Q: What does DFT-PBEsol give for the tetragonal Ni4PtFe4Mn(110) surface (space group P4mm, no. 99) (3.6 Å thick film)?
A: The net magnetic moment is 1.88 μB/atom.

Task: estimate the r²SCAN+SOC result for Mo substituting for Cu in Cu2GeS3 (space group Imm2) (1 in 10).
Answer: density of states within about 0.4 eV of the Fermi level 0.186 states/eV per atom

Q: What does DFT-HSE06 give for HfNi6Sn (space group P4/mmm) (remark: doubtful: the average over energy may be far from the value at the Fermi level itself, and can even change the other way)?
A: The density of states within about 0.4 eV of the Fermi level is 0.228 states/eV per atom.

Task: estimate the r²SCAN+SOC result for F on the N site (next to 6 Nb) in hexagonal Nb3ZrN4 (space group P-6m2, no. 187) (1 of 16 replaced).
Answer: substitution energy 1.54 eV

Q: What does SevenNet-0 (machine-learned potential) give for neutral interstitial Pd in tetragonal HgPd5Se (space group P4/mmm, no. 123) (relative to the pure elements, supercell of 28 atoms)?
A: The formation energy is 0.70 eV.

Q: What does DFT-PBEsol give for Zn on the Cd site (6-fold site) in monoclinic Cd5Au3 (space group C2/c, no. 15) (1 of 20 replaced)?
A: The substitution energy is -0.12 eV.

Task: estimate the rVV10 result for a two-dimensional crystal of monoclinic Bi3SbS2Te4 (space group Pm, no. 6) (thickness of 2 layers) (remark: doubtful).
Answer: electron affinity 4.71 eV

Task: estimate the DFT-HSE06 result for the tetragonal ZnHg2Cd2Te5(100) surface (space group I-4m2, no. 119) (4.5 Å thick film).
Answer: computed band gap 2.20 eV